RPBE gives a single Mo adatom on Mo(211) (remark: the same calculation in r2SCAN+rVV10 missed its lab check on barriers) a lowest hopping diffusion barrier of 0.606 eV, a hopping diffusion barrier E$_{hop}$ along the next-easiest direction after the easiest of 2.087 eV and a surface exchange barrier of 1.103 eV.